r²SCAN gives an aluminum–nitrogen defect pair (AlIn–NO) in cubic In2O3 (lowest formation energy configuration for each q) (remark: not checked against measurements) a relaxation volume of the defect with charge +1, electron chemical potential at the VBM of -8.6 Å^3, an Ω_rel for q = +1 with E_F at the conduction-band minimum of -3.2 Å^3, a min. slope of formation energy vs. (001) biaxial tensile strain across orientational variants of the defect, q = +1, E_F = VBM of 41 meV/%, a (dE_f/dε_∥)_max over orientations, (001) biaxial strain, tension positive, q = +1, E_F = E_VBM of 165 meV/%, a rate of change of the formation energy with uniaxial-stress tensile strain along [110], q = +1, Fermi energy at the valence band edge, lowest value over orientations of -4 meV/% and a max ∂E_form/∂ε for [110] uniaxial stress, tension positive, maximum taken over orientations, charge state q = +1, ε_F = VBM of 91 meV/%.
r²SCAN (VASP) gives gallium at a substitutional silicon site at the extrinsic stacking fault on the (111) plane in Si in No. 227 (q = 0, including its carrier, as in heavily doped material) a V_rel (far from the fault) of 2.6 Å^3.
HSE06 gives an interstitial iridium atom (Ir_i) in 4H-SiC (lowest formation energy configuration for each q) (remark: not checked against measurements) a relaxation volume of the defect with charge -1, electron chemical potential at the VBM of 19.9 Å^3, an Ω_rel for q = -1 with E_F at the conduction-band minimum of 19.5 Å^3, a rate of change of the formation energy with equibiaxial tensile strain in (001), charge -1, Fermi level at the top of the valence band of -382 meV/%, a rate of change of the formation energy with uniaxial-stress tensile strain along [100], q = -1, Fermi energy at the valence band edge, lowest value over orientations of -169 meV/% and a max ∂E_form/∂ε for [100] uniaxial stress, tension positive, maximum taken over orientations, charge state q = -1, ε_F = VBM of -116 meV/%.
PBEsol gives an interstitial aluminum atom (Al_i) in zinc-blende GaAs in No. 216 (lowest-energy structure on the migration pathway) (remark: a rival form or path lies close; the same calculation in r2SCAN missed its lab check) a relaxation volume of the defect with charge +1, electron chemical potential at the VBM of 20.1 Å^3 and an Ω_rel for q = +1 with E_F at the conduction-band minimum of 37.3 Å^3.
r²SCAN gives an interstitial palladium atom (Pd_i) in diamond (C) (lowest-energy structure on the migration pathway) (remark: this method missed its lab check) an Ω_rel at q = 0 of 23.6 Å^3.
PBEsol gives an interstitial cobalt atom (Co_i) in HfZrO4 in No. 7 (alloy with ordered site occupancies, in the most stable geometry found along its diffusion pathway) (remark: a rival form or path lies close; not checked against measurements) a relaxation volume of the defect with charge +3, electron chemical potential at the VBM of 13.9 Å^3 and an Ω_rel for q = +3 with E_F at the conduction-band minimum of 20.7 Å^3.
r²SCAN gives a calcium antisite on the aluminum site (CaAl) in Al4Ca in No. 139 (Al sublattice, 4d sites) an Ω_rel (supercell size: 180 sites) of 23.4 Å^3 and a nearest defect atom–Al distance of 2.85 angstrom.
r²SCAN gives an yttrium-for-aluminum substitution (YAl) in wurtzite AlN (lowest formation energy configuration for each q) (remark: not checked against measurements) an Ω_rel at q = 0 of 12.7 Å^3, a slope of the defect formation energy versus biaxial strain in the (001) plane (tensile positive) for charge state 0 of -295 meV/% and a ∂E_form/∂ε for [100] uniaxial loading with free lateral relaxation, tensile strain positive, charge 0 of -105 meV/%.
DD-r²SCAN predicts that a cobalt-for-silicon substitution (CoSi) in sinoite (Si2N2O) (lowest formation energy configuration for each q) (remark: not checked against measurements) has a relaxation volume of the defect with charge -2, electron chemical potential at the VBM of 15.0 Å^3 and an Ω_rel for q = -2 with E_F at the conduction-band minimum of -5.3 Å^3.
PBEsol predicts that an interstitial carbon atom (C_i) in periclase (MgO) (lowest-energy structure on the migration pathway) (remark: not checked against measurements) has a relaxation volume of the defect with charge +4, electron chemical potential at the VBM of 27.8 Å^3 and an Ω_rel for q = +4 with E_F at the conduction-band minimum of 66.8 Å^3.
r²SCAN gives a carbon-for-aluminum substitution (CAl) in Al3Hf in No. 139 (2b sublattice of Al, Strukturbericht D0_22) an Ω_rel (supercell size: 256 sites) of -7.9 Å^3, a nearest defect atom–Hf distance of 2.34 angstrom and a Bader charge of the C defect atom of -1.62 e.
HSE06 gives interstitial B in zinc-blende SiGe in F-43m (an ordered alloy, in its lowest form at each charge) (remark: not checked against measurements) a relaxation volume of the defect with charge -1, electron chemical potential at the VBM of 2.2 Å^3, an Ω_rel for q = -1 with E_F at the conduction-band minimum of 5.0 Å^3, a min. slope of formation energy vs. (001) biaxial tensile strain across orientational variants of the defect, q = -1, E_F = VBM of -81 meV/%, a (dE_f/dε_∥)_max over orientations, (001) biaxial strain, tension positive, q = -1, E_F = E_VBM of 18 meV/%, a rate of change of the formation energy with uniaxial-stress tensile strain along [110], q = -1, Fermi energy at the valence band edge, lowest value over orientations of -147 meV/% and a max ∂E_form/∂ε for [110] uniaxial stress, tension positive, maximum taken over orientations, charge state q = -1, ε_F = VBM of 69 meV/%.
HSEsol gives a gallium-for-tin substitution (GaSn) in rutile SnO2 (lowest formation energy configuration for each q) (remark: not checked against measurements) a relaxation volume of the defect with charge +1, electron chemical potential at the VBM of -2.0 Å^3 and an Ω_rel for q = +1 with E_F at the conduction-band minimum of 6.5 Å^3.
HSE06 gives a tin-for-zirconium substitution (SnZr) in baddeleyite (ZrO2) (lowest formation energy configuration for each q) (remark: not checked against measurements) a relaxation volume of the defect with charge -2, electron chemical potential at the VBM of 13.7 Å^3, an Ω_rel for q = -2 with E_F at the conduction-band minimum of 14.9 Å^3, a rate of change of the formation energy with equibiaxial tensile strain in (001), charge -2, Fermi level at the top of the valence band of -285 meV/% and a strain derivative of the defect formation energy under uniaxial tension along [100], charge state -2, Fermi level at the VBM of -149 meV/%.
DD-r²SCAN predicts that a vacancy–vacancy defect pair (VAl–VO) in rhombohedral LaAlO3 in No. 167 (lowest formation energy configuration for each q) (remark: rough, as the host's stress is far from linear; not checked against measurements) has a relaxation volume of the defect with charge -3, electron chemical potential at the VBM of 6.7 Å^3, an Ω_rel for q = -3 with E_F at the conduction-band minimum of 10.7 Å^3, a rate of change of the formation energy with equibiaxial tensile strain in (001), charge -3, Fermi level at the top of the valence band of -109 meV/%, a rate of change of the formation energy with uniaxial-stress tensile strain along [100], q = -3, Fermi energy at the valence band edge, lowest value over orientations of -99 meV/% and a max ∂E_form/∂ε for [100] uniaxial stress, tension positive, maximum taken over orientations, charge state q = -3, ε_F = VBM of 13 meV/%.
r²SCAN predicts that Rh on Al's site in B2 RuAl in Pm-3m (remark: not checked against measurements) has a relaxation volume of 2.0 Å^3, a slope of the defect formation energy versus biaxial strain in the (001) plane (tensile positive) of -29 meV/% and a strain derivative of the defect formation energy under uniaxial tension along [100] of -10 meV/%.